Nb₄Mn₄Ni₄Tl₃Ga (P4̄3m, no. 215) by TM (remark: not the ground state; doubtful) => formation energy 0.11 eV per atom
Mg2ScBiO6 (R3) by MS0 => formation energy -2.45 eV per atom
CaHf₂Pt₃ (P4/mmm, no. 123) by HSE (remark: doubtful: it includes the strain energy of another functional's geometry) => formation energy -1.14 eV per atom
WSeTe (P6₃mc, no. 186) by PET-OMat-S (machine-learned potential) (remark: doubtful: it includes the strain energy of another functional's geometry) => formation energy -0.27 eV per atom
TiAuB (P3̄m1, no. 164) by RPA@r2SCAN => formation energy -0.63 eV per atom
MnFePdNi₉ (P4mm, no. 99) by PET-OMat-S (machine-learned potential) => formation energy -0.06 eV per atom
Sc4AsTe4 (I4/m) by WC (remark: doubtful: it includes the strain energy of another functional's geometry) => formation energy -1.24 eV per atom
Co2AgCu3 (P4/mmm) by r2SCAN+rVV10 => formation energy 0.20 eV per atom
Sc₂CS (R3̄m, no. 166) by PET-MAD-S 1.6 (machine-learned potential) => formation energy -1.60 eV per atom
CsNaBi₂Ti₄O₁₂ (Amm2, no. 38) by GGA-PBEsol => formation energy -2.48 eV per atom
Pt₂Fe₅Pd (Imm2, no. 44) by HSE (remark: doubtful: it includes the strain energy of another functional's geometry) => formation energy -0.14 eV per atom
NiCu₃InBi (P3m1, no. 156) by HSE (remark: doubtful: it includes the strain energy of another functional's geometry) => formation energy 0.10 eV per atom
FeGeO2 (Cm) by r2SCAN+rVV10 => formation energy -1.28 eV per atom
MoAg (Pmma, no. 51) by r²SCAN => formation energy 0.54 eV per atom
delafossite YCuO2 (R-3m) by RPA@r2SCAN (remark: doubtful: it includes the strain energy of another functional's geometry) => formation energy -2.65 eV per atom
W2NbGe2 (P4/mbm) by HSE (remark: doubtful: it includes the strain energy of another functional's geometry) => formation energy 0.17 eV per atom